Calculated properties

DFT-HSE06 predicts that C on O's site next to C on O's site in HfZrO4 in Pc (an ordered alloy, in its lowest form at each charge) (remark: not checked against measurements) has a defect relaxation volume for q = 0 of 7.5 Å³, a rate of change of formation energy with (001) in-plane biaxial tensile strain at charge 0 of -353 meV/% and a dE_f/dε (uniaxial stress ∥ [100], tensile ε > 0, q = 0) of -132 meV/%.

r²SCAN+rVV10 predicts that a gain peak (mostly the antisymmetric deformation of CH3 bonded to N; the higher in wavenumber of 2 such) in the infrared difference spectrum (after less before, reacting groups only, field normal to the surface, 20 cm-1 line width) of the step O-H* + Mo(NMe2)4 → O-Mo(NMe2)3* + HNMe2 on α-cristobalite SiO2(101) surface with 4.9 single silanol groups per nm² (1.6 nm² cell) (remark: not checked against measurements; the product may have lower forms) has an integrated absorption intensity A gained per cell, as for one IR line of equal height of 9.3 km/mol.

r²SCAN+rVV10//rev-vdW-DF2 gives the reaction Cu(hfac)(vtms)* → Cu(vtms)* + hfac* on Al-terminated θ-CuAl2(001) precovered with 1.6 hfac per nm² (1.83 nm² cell, hfac: hexafluoroacetylacetonate, vtms: vinyltrimethylsilane, SiC5H12) (remark: the same calculation in rev-vdW-DF2 missed its lab check on clean surfaces' barriers; the surface itself rearranges; the layer rearranges into a higher form than its reference, and a lower one may exist) an energy barrier for the surface reaction from the adsorbed initial state of 1.11 eV.

rev-vdW-DF2 gives the band of the wag of CH2 bonded to two C (mixed with the bend of CH bonded to two C and Ru; C-C stretch of CH bonded to two C and Ru; one mode per cell) at the reacting site after the step N-H* + Ru(EtCp)(dmpd) → N-Ru(EtCp)* + Hdmpd (dmpd = 2,4-dimethylpentadienyl) on β-Si3N4(0001) with 6.0 NH2 and 6.0 NH per nm² (1.5 nm² cell) (remark: such values missed their lab check in r2SCAN+rVV10; the product may have lower forms) a harmonic wavenumber of 1298 1/cm.

r²SCAN+rVV10 gives the etch step (*Si)3Si• + IF5(g) → (*Si)3SiF + IF4(g) (the dangling bond taking F from IF5) on H-terminated Si(111) (one H per surface Si atom) (1.15 nm² cell) a Δμ⊥ per cell (initial surface → TS, outward positive) of 0.11 e Å, a net charge on the reacting Si atom at the transition state from Hirshfeld population analysis of 0.06 e, a net charge on the reacting I atom at the transition state from Hirshfeld population analysis of 0.91 e, a net charge on the reacting F atom at the transition state from Hirshfeld population analysis of -0.15 e and a change in perpendicular dipole moment per cell from the starting surface to the end of the step (positive towards the vacuum, any evolved gas removed) of -0.12 e Å.

a mean-field microkinetic model on optB88-vdW//rev-vdW-DF2 (worse than guessing on published processes) gives RuCl4/Al(CH3)3 thermal ALD of RuAl (RuCl4 dosed first) on Al/Ru-terminated RuAl(110) (doses: 10 Pa for 2 s then 100 Pa for 10 s, with 5 s purges) (remark: this model missed its lab check; growth from the precursor alone may be false; saturation is unsure, as dense layers rebuild the surface; no growth of RuAl, with solid C favoured; that may be false, as this functional puts deposition too far uphill; not yet steady) a net growth per cycle (GPC) of Al at 100 °C of 0.00 atoms/nm², a net growth per cycle (GPC) of Ru at 100 °C of 0.018 atoms/nm², a net growth per cycle (GPC) of Al at 200 °C of 0.00 atoms/nm² and a net growth per cycle (GPC) of Ru at 200 °C of 0.010 atoms/nm².

LAK on r²SCAN geometries predicts that a Zn atom (bonded to 4 O; 2.31 Å from the defect) at an O vacancy holding two H (charge +2; as one H on metal and a hydroxyl; the missing O was bonded to 3 In and 1 Zn; nearest metals In at 2.1 Å, In at 2.3 Å, Zn at 2.3 Å, In at 2.6 Å and Ga at 3.3 Å) in amorphous InGaZnO_x (In/Ga/Zn molar ratio 4/1/1) (remark: such values missed their lab check; a learned potential made the glass) has a nuclear quadrupole coupling constant C_Q of ⁶⁷Zn of 47.6 MHz.

DD-PBE0 on HSE06 geometries predicts that interstitial Ti in diamond-cubic Ge in Fd-3m (at the measured lattice, charge +1, spin 3/2, about Td symmetry, nucleus: Ge with 4 Ge at 2.43 to 2.52 Å and 1 Ti at 2.57 Å, 2.57 Å from the atom with the most spin, mean of 4 alike) has a spin density integrated over the atom's Voronoi cell of 0.049 electrons.

binary-encounter-Bethe (BEB) theory on G0W0 levels//ωB97X-D3(BJ) gives gaseous Ga(NEt2)2 (name: bis(diethylamido)gallium) (remark: not checked against measurements) a kiz (Maxwellian, Te = 2 eV) of 1.4e-15 m³/s, a kiz (Maxwellian, Te = 3 eV) of 8.7e-15 m³/s, a kiz (Maxwellian, Te = 5 eV) of 4.9e-14 m³/s and a kiz (Maxwellian, Te = 10 eV) of 2.4e-13 m³/s.

DFT-HSE06 gives substitutional manganese on the gallium site neighboring a nitrogen monovacancy in wurtzite GaN (charge +3, spin 2, about Cs symmetry, nucleus: Mn with 3 N at 1.88 to 1.91 Å, part of the defect and with the most spin) a spin density integrated over the atom's Voronoi cell of 3.905 electrons, an atomic s spin population ρs (PAW sphere) of 0.061 electrons, a p-orbital spin population in the atom's PAW sphere of 0.043 electrons and a d-projected spin magnetization within the atom's PAW sphere of 3.622 electrons.

r²SCAN+rVV10//rev-vdW-DF2 predicts that SiHCl3 on NbSi2(10-12) with Si termination and an Br precoverage of 6.5 per nm² (1.53 nm² cell) (remark: the same calculation in rev-vdW-DF2 missed its lab check on clean surfaces; the surface itself rearranges) has a ΔE_ads (negative for stable adsorption) of -0.37 eV.

r²SCAN on r²SCAN+rVV10 geometries gives a C atom (in C4H12NSi; bonded to 3 H and C; one of 2 alike) of the adsorbed product of the step O-H* + SiH2(NEt2)2 → O-SiH2(NEt2)* + HNEt2 on hydroxylated anatase TiO2(001), with 4.7 terminal OH per nm² (coverage 0.78 per nm²) (remark: the real surface's full reconstruction is left out; the product may have lower forms) a Bader effective charge of carbon in the ground state of 0.04 e, a C Bader charge (core-hole state, incl. hole charge) of -1.08 e and a number of electrons gained by the adsorbate on core-hole formation from Bader analysis, which overestimates the charge transfer of 0.07.

DFT-r2SCAN gives manganese diffusion by exchange with a vacancy in ZrC (zirconium carbide) in Fm-3m, #225 (on C's site, paired with a vacancy of C) (remark: not checked against measurements) a solute–vacancy binding energy (positive = attractive) of 0.24 eV.

DFT-r2SCAN predicts that antimony diffusing interstitially in Mo3Si (molybdenum silicide) in Pm-3n, #223 has a net atomic charge of Sb from Bader analysis, lowest-energy state of -0.57 e, a m_Sb, lowest-energy state of 0 Bohr magnetons, a defect relaxation volume in the ground state of 28.4 Å³ and a shortest Sb-Mo distance in the lowest-energy state of 2.77 angstrom.

rev-vdW-DF2 predicts that the reaction TiCpCl3* → TiCl3* + (Cp)* on Al-terminated γ-TiAl(110) precovered with 3.7 CH3CH(CH2)CH3 per nm² (1.37 nm² cell) (remark: this method missed its lab check on clean surfaces' barriers; the surface itself rearranges; the layer rearranges into a higher form than its reference, and a lower one may exist; may include a further rebuilding of the surface; no saddle, and the path may rise further) has an activation energy along the proposed path, from the adsorbed reactant of 1.66 eV and an E_max of the proposed path vs. gas-phase reactant of 1.14 eV.

RPBE ΔSCF on r²SCAN+rVV10 geometries gives an O atom (in C2CoNO3; bonded to N) of reacted Co(CO)3(NO) (split into C2CoNO3 (on Ir) and CO (on Ir)) on clean (111) surface of iridium (coverage 0.98 per nm²) (remark: its lab check passed, but had no case like this; other products may be lower) an O 1s binding energy (referenced to the Fermi level, calibrated to one measured line) of 531.33 eV.

r²SCAN-D4//ωB97X-D3(BJ) predicts that an intermediate of the gas-phase oxidative addition NbHCp2 + SiH4 → NbH2(SiH3)Cp2 (triplet, with both the old and the new bonds) (remark: not checked against measurements) has an enthalpy relative to the separated reactants at 298 K of 54.0 kJ mol⁻¹.

LAK on r²SCAN geometries predicts that an O atom (bonded to 3 Ga and 1 Zn; 2.60 Å from the defect) at an O vacancy (charge 0; the missing O was bonded to 2 Ga and 1 Zn; nearest metals Ga at 1.5 Å, Ga at 1.5 Å, Zn at 2.3 Å, Ga at 2.9 Å and Ga at 3.3 Å) in amorphous Ga-Zn oxide (Ga:Zn = 2:1) (remark: such values missed their lab check; a learned potential made the glass) has a ¹⁷O NMR quadrupolar coupling parameter C_Q of 4.11 MHz.

LDA on r²SCAN+rVV10 geometries gives a free-standing (101) film of 6 cation layers cut from tetragonal (P42/nmc) HfO2 (indexed on a 3.6 × 3.6 × 5.2 Å cell, with 2 H2O taken up on each face, doped with 2 La for Hf and 1 O vacancy per 45 Å² cell, dopants in the second cation layer at the face with the lower vacuum level before doping) (remark: not checked against measurements) a dopant solution energy (source: hexagonal La2O3, sink: monoclinic HfO2) of -0.008 eV per La.

r²SCAN+rVV10 predicts that perovskite GdScO3 ((110) film at -2% biaxial strain, space group Pnma, pseudocubic axes a ≤ b) (remark: not checked against measurements) has a lattice parameter a of 3.974 angstrom, a unit-cell dimension b of 3.974 angstrom, a cell parameter along the c axis of 3.870 angstrom, a Vf.u. of 61.03 Å³, a mean bridging-anion bond angle between neighbouring octahedra of 141.1 degrees and a largest deviation of α, β or γ from 90° of 2.9 degrees.

DFT-HSE06 gives an O vacancy occupied by a single H atom in amorphous In-Al-Zn-O (In:Al:Zn = 3:1:2) (mean over sites) (remark: a learned potential made the glass; not checked against measurements) a H incorporation energy per atom in the vacancy, referenced to H2 gas, charge 0 when empty and +1 when filled, Fermi level at the CBM (negative is favorable) of -0.54 eV and a H incorporation energy per atom in the vacancy, referenced to H2 gas, charge +2 when empty and +1 when filled, Fermi level at the CBM (negative is favorable) of -0.16 eV.

r²SCAN molecular dynamics predicts that a recoiling Te atom in Sb2Te3 (tetradymite structure, bonded to 3 Sb, 140-atom cell at 0 K, at r2SCAN+rVV10's lattice, kicked along [0.93 -1 0.07 0.06], 19° from pointing at a bonded neighbour, on a line that passes 1.0 Å from the Sb atom 2.8 Å ahead) (remark: not checked against measurements; from the kinematics of one head-on collision with a free atom) has a minimum incident Xe ion energy to transfer the threshold displacement energy (any surviving defect) of 18.0 eV and an E_min of electrons to transfer Ed (any surviving defect) of 643 keV.

HSE06 ΔSCF on r²SCAN geometries gives an In atom (with a share of the trapped electrons; neighbours O at 2.14, 2.14 and 2.17 Å; nearest metal Ga at 2.65 Å; 1.52 Å from the defect) at an O vacancy (charge 0; the missing O was bonded to 1 In and 2 Ga; nearest metals In at 1.5 Å, Ga at 1.6 Å, Ga at 2.4 Å, Zn at 2.7 Å and In at 3.4 Å) in amorphous InGaZnO_x (In/Ga/Zn molar ratio 3/1/1) (remark: not checked against measurements; a learned potential made the glass) a XPS chemical shift ΔEb of the In 3d level relative to its mean in the defect-free film of -0.05 eV.

rev-vdW-DF2 gives Mo(CH3C(CH2)(CH3)N)((CH3)3CN) adsorbed on Si-terminated Mo5Si3(110) a minimum adsorbate–surface Mo–Si distance of 2.34 angstrom, a shortest bond from adsorbate Mo to surface Mo of 2.74 angstrom, a minimum adsorbate–surface C–Si distance of 1.92 angstrom, a minimum adsorbate–surface N–Si distance of 1.78 angstrom, a minimum adsorbate–surface N–Mo distance of 2.13 angstrom and a length of the longest C-C bond within the adsorbed species of 1.54 angstrom.